Calculated properties

crystal, symmetry, system, expt., functional, remark, result
α-Al₂O₃, -, "substitutional Sr on the Al site, q = -1, Sr displaced from the lattice site after relaxation", -, r2SCAN, -, on-site force constant of Sr (softest direction) 11.6 eV/Å²; on-site force constant of Sr (intermediate direction) 30.1 eV/Å²; on-site force constant of Sr (stiffest direction) 30.1 eV/Å²
missing C atom near the interface of SiO₂ on the polar faces of 4H-SiC, -, "3.8 Å deep in 4H-SiC, interface 1, Si-face (0001) 4H-SiC/SiO₂", -, HISS, one site in one model; the same calculation in HSE06 missed its lab check, transition level above valence band of 4H-SiC (+2/+1) 1.73 eV; transition level above valence band of 4H-SiC (+1/0) 1.96 eV; transition level above valence band of 4H-SiC (0/-1) 3.03 eV; transition level above valence band of 4H-SiC (-1/-2) 3.03 eV
Al3Nb, I4/mmm, "randomly placed Nb atoms on Al sites, D022 structure, 12.0 per 100 lattice sites, or 16% of the Al sites, atoms at rest, averaged over directions", -, LDA + Kubo-Greenwood on PBEsol geometries, "not checked against measurements; may be somewhat high, as the method gives the perfect crystal a resistivity too; the host has few or slow carriers, so it may be off severalfold", residual resistivity 236 μΩ cm; residual resistivity per defect concentration 20 μΩ cm per % of sites
gas-phase ion-pair formation e⁻ + BMeEt → BEt⁺ (rearranged) + CH3⁻ + e⁻, -, -, -, ωB97M-V//ωB97X-D3(BJ), not checked against measurements, thermochemical threshold energy at 0 K 11.64 eV
hexagonal N1 Sn3 Zr5, "P6₃/mcm, no. 193", cell and coordinates from the r²SCAN meta-GGA, -, r2SCAN + Boltzmann transport with a constant mean free path, not checked against measurements, "transverse orbital magnetoresistance Δρ/ρ (averaged over three axes, with field times mean free path at 100 T nm) 4.6 %; transverse orbital magnetoresistance Δρ/ρ (averaged over three axes, with field times mean free path at 1000 T nm) 120 %; longitudinal orbital magnetoresistance Δρ/ρ (averaged over three axes, with field times mean free path at 100 T nm) 1.8 %; longitudinal orbital magnetoresistance Δρ/ρ (averaged over three axes, with field times mean free path at 1000 T nm) 24 %"
FeAl6, Cmcm, "r2SCAN structure, axes b < a < c", -, PBEsol, -, "product ρλ of resistivity and mean free path (constant mean free path, along a) 54.1 ×10⁻¹⁶ Ω m²; product ρλ of resistivity and mean free path (constant mean free path, along b) 15.7 ×10⁻¹⁶ Ω m²; product ρλ of resistivity and mean free path (constant mean free path, along c) 18.5 ×10⁻¹⁶ Ω m²; product ρλ of resistivity and mean free path (constant mean free path, from the conductivity's mean over directions) 22.0 ×10⁻¹⁶ Ω m²"
Sc-substituted wurtzite GaN (25% cation-site substitution), -, "film orientation (0001), biaxial strain +2%, one Ga₃₆Sc₁₂N₄₈ SQS, switching path: uniform, via layered hexagonal", -, HSE06 on r2SCAN+rVV10 geometries, -, calculated band gap (at the transition state) 3.0 eV
Ni2Si, Pnma, "(111) surface, outer planes as cut: Ni/Si/Si/Ni2 at depths of 0.0/0.6/0.8/1.0 Å, axes: 5.0 × 3.7 × 7.0 Å", Ni2Si (Pnma): work function 4.9 eV, optB88-vdW//rev-vdW-DF2, not checked against measurements, work function 4.9 eV
bare W(110), -, "reaction ZrCp(NMe2)3 → C11H22N3Zr* + H* (by C-H scission; ZrCp(NMe2)3 = (cyclopentadienyl)tris(dimethylamido)zirconium) at a full inhibitor layer of aniline (bound by aniline → C6H6N* + ½ H2; 2.0 per nm²), less one molecule per cell,, 1.48 nm² cell", -, r2SCAN+rVV10, -, Bader charge of the reacting W atom at the transition state 0.20 e; Bader charge of the reacting C atom at the transition state 0.14 e; Bader charge of the reacting H atom at the transition state -0.12 e
isolated neutral Ar–Cu diatomic system, -, lowest-energy spin-unrestricted solution found, -, scalar-relativistic r2SCAN, -, net number of unpaired spins (1.8 Å apart) 1; net number of unpaired spins (2 Å apart) 1; net number of unpaired spins (2.2 Å apart) 1; net number of unpaired spins (2.4 Å apart) 1; net number of unpaired spins (2.6 Å apart) 1; net number of unpaired spins (2.8 Å apart) 1
"initially bare α-quartz SiO2(0001), closed by siloxane bridges, after adsorbing 0.7 HCl per nm²", -, 1.44 nm² cell, -, RPBE//r2SCAN+rVV10, "a rebuilt layer, which a real surface needn't reach", shift of the vacuum level from the unmodified surface (against the potential deep in the slab) -0.12 eV
reaction Al(CH3CH(CH2)CH3)2(EtCp)* → Al(CH3CH(CH2)CH3)(EtCp)* + CH3CH(CH2)CH3* on Al/Co-terminated CoAl(110), -, -, -, harmonic transition-state theory on r2SCAN+rVV10//rev-vdW-DF2, the same calculation in rev-vdW-DF2 missed its lab check on barriers; the program warned about an electronic state; the slab's lower magnetic state isn't used, "log10 of the forward rate constant in s⁻¹ (200 °C) 9.6; log10 of the forward rate constant in s⁻¹ (300 °C) 10.1; log10 of the forward rate constant in s⁻¹ (400 °C) 10.5; log10 of the backward rate constant in s⁻¹ (300 °C, per site at unit coverages) 3.9; log10 of the reaction probability per collision from the gas (300 °C) 0.0"
gaseous NbMe4, -, name: tetramethylniobium, -, PBE0-D3(BJ)//ωB97X-D3(BJ), not checked against measurements, vertical ionization energy 6.42 eV; adiabatic ionization energy 6.10 eV; vertical electron affinity 0.36 eV; adiabatic electron affinity 0.68 eV; anion vertical detachment energy 0.97 eV
gas-phase ion-pair formation e⁻ + iPrOH → (CH3)2COH⁺ + H⁻ + e⁻, -, parent molecule: isopropanol, -, ωB97M-V//ωB97X-D3(BJ), not checked against measurements, thermochemical threshold energy at 0 K 9.22 eV
Co at the symmetric tilt GB in hcp Ru with boundary plane (202̄1) and tilt axis [12̄10], -, "substitutional solute on the Ru site, 4.18 atoms nm⁻²", -, LDA + Landauer transport, the same calculation in r2SCAN missed its lab check on pure metals' clean boundaries; what a magnetic solute adds depends strongly on the functional; the functionals differ on the solute's moment; may not be converged; its magnetic state is unsure, specific resistance of one spin channel alone (spin up) 1.12 fΩ m²; specific resistance of one spin channel alone (spin down) 1.12 fΩ m²
the product complex of the gas-phase abstraction TiCpCl3 + CH3 → TiCpCl2 + CH3Cl, -, doublet, -, r2SCAN-D4//ωB97X-D3(BJ), not checked against measurements, enthalpy at 298 K relative to the separated reactants 2.5 kJ/mol
4H-SiC, -, "H interstitial defect adjacent to a missing Si atom, 4H polytype, Si(h) site, q = 0, S = 3/2, ~C_3v", -, DD-PBE0 on HSE06 geometries, a state with opposed spins is lower; not HSE06's ground state, net spin on all the C atoms 2.74 electrons; net spin on all the H atoms 0.10 electrons; net spin on all the Si atoms 0.17 electrons
amorphous InGaZnO₄ with a low mass density of 4.75 g cm⁻³, -, "O atom (neighbours Ga at 1.94 Å (which has 4 O), In at 2.10 Å (4 O), In at 2.11 Å (5 O); 3.02 Å from the defect) at an O vacancy (charge +1; the missing O was bonded to 3 In; nearest metals In at 1.8 Å, In at 2.0 Å, In at 2.2 Å, Zn at 3.2 Å and Zn at 3.4 Å)", -, r2SCAN, a learned potential made the glass; this form is never the stable one in HSE06, net s spin on the atom (in its PAW sphere) 0.007 electrons; net p spin on the atom (in its PAW sphere) 0.062 electrons
clean m-HfO₂(1̄11), -, "C atom (bonded to 3 H and Ga, and to Hf of the surface) of intact adsorbed GaMe3, θ = 0.76 nm⁻²", -, PBEsol ΔSCF on r2SCAN+rVV10 geometries, not checked against measurements, core-level C 1s binding-energy shift (relative to C bonded to 3 H and Ga in gaseous GaMe3) -0.95 eV
dissociation of adsorbed Ni(PF₃)₃ into adsorbed Ni(PF₃)₂ and PF₃ on the Si-terminated NiSi₂(111) surface, -, -, -, RPBE//rev-vdW-DF2, this method puts whole depositions too far uphill, reaction energy (each species adsorbed separately) -0.19 eV
antipolar orthorhombic (Pbca) Hf0.5Zr0.5O2 with Gd on 6.25% of the cation sites and F on 3.12% of the anion sites, -, "stress-free, one quasi-random Hf15Zr15Gd2O62F2 cell", -, r2SCAN+rVV10, not checked against measurements, energy relative to the polar Pca21 phase -13.9 meV per formula unit
single O vacancy near where noncrystalline Al₂O₃ meets the (112̄0) face of ZnO, -, "5.5 Å into the ZnO from interface 1, total charge +1, reaction: H in the O vacancy → the vacancy + H on a nearby anion", -, r2SCAN + transition-state theory with a kT/h prefactor, one path at one site in one model; not checked against measurements, log10 of the zero-point-corrected forward rate per second (at 125 °C) -10.6; log10 of the zero-point-corrected forward rate per second (at 400 °C) -0.8
cubic B1 N1, "F4̄3m, no. 216", under [110] uniaxial tensile stress, -, r2SCAN, not checked against measurements; in r2SCAN an instability sets in before the peak, engineering tensile strain at the peak stress 22.5 %
CH₃NC(CH₃)(O)O* dissociation into CH₃C(O)O* and CH₃N* on Cu(111), -, -, -, RPBE//rev-vdW-DF2, -, activation barrier from the adsorbed reactant 0.24 eV
single Ru adatom on monolayer MoS2 under 1.5% of biaxial tension, -, -, -, transition-state theory on rev-vdW-DF2 with r2SCAN+rVV10's prefactor, the same calculation in r2SCAN+rVV10 missed its lab check on barriers, rate per path of hopping in the easiest direction (25 °C) 0.0049 s⁻¹; rate per path of hopping in the easiest direction (100 °C) 5.2 s⁻¹; rate per path of hopping in the easiest direction (250 °C) 15000 s⁻¹; rate per path of hopping in the easiest direction (400 °C) 1.2e+06 s⁻¹
ML WSe₂/ML In₂S₃ vdW heterostructure (In₂S₃ in the polar α-In₂Se₃ phase), -, "cells: 2×2 on √3×√3, twist: 30°, polar layer: strained to match, dipole toward WSe₂, fourfold side at the interface", -, optB86b-vdW, not checked against measurements, interlayer binding energy 18.19 meV/Å²; interlayer spacing between the facing atomic planes 3.380 Å
gas-phase dissociative ionization e⁻ + ZnCl(OMe) → ZnCl + OCH3⁺ (rearranged) + 2 e⁻, -, -, -, r2SCAN-D4//ωB97X-D3(BJ), not checked against measurements, thermochemical threshold energy at 0 K 10.71 eV
"4.5×10²⁰ cm⁻³ Sb-doped SiC (polytype 3C, F-43m, C-site dopant fraction 0.926%)", -, "neutral dopants arranged periodically, cell fixed to the undoped r2SCAN cell", -, r2SCAN, the same calculation in HSE06 missed its lab check, change from spin-orbit coupling in the optical effective mass (undoped host with as many electrons in rigid bands) 0.0 %
intermediate of the gas-phase ligand exchange Rh(C2H4)2Cp + AlCl3 → Rh(C2H4)2Cl + AlCpCl2, -, "S = 0, new bonds formed and old bonds not yet broken", -, ωB97X-D3(BJ), -, entropy at 298 K and 1 bar relative to the separated reactants -181.6 J/(mol K); total Hirshfeld charge on the first reactant's atoms 0.24 e
Co(0001) slab with an adatom, -, "added Co atom (originally bonded to 3 Co) carrying 1 PF3, periodic surface cell, 1.31 nm² in area", -, r2SCAN+rVV10, a state may be metastable, Bader charge of the Co atom 0.18 e; total Bader charge of the ligands -0.06 e; outward displacement of the Co atom 0.08 Å; length of the Co atom's shortest bond to the surface 2.29 Å; number of the Co atom's remaining bonds to the surface 3
unsupported 5-cation-layer (111) slab cleaved from ferroelectric o-ZrO₂ (Pca21), -, "c-axis polarization, 3 H₂O added to each side of the slab, in-plane cell area 46 Å²", -, r2SCAN+rVV10, not checked against measurements, mean bond length in cation layer 1 (counted from the polarization's positive face) 2.127 Å; mean bond length in cation layer 2 (counted from the polarization's positive face) 2.133 Å; mean bond length in cation layer 3 (counted from the polarization's positive face) 2.137 Å; mean bond length in cation layer 4 (counted from the polarization's positive face) 2.135 Å; mean bond length in cation layer 5 (counted from the polarization's positive face) 2.141 Å
gaseous SO2F2, -, name: sulfuryl fluoride, -, B2GP-PLYP-D3(BJ)//ωB97X-D3(BJ), not checked against measurements, vertical ionization energy 13.59 eV; adiabatic ionization energy 12.99 eV; anion vertical detachment energy 4.18 eV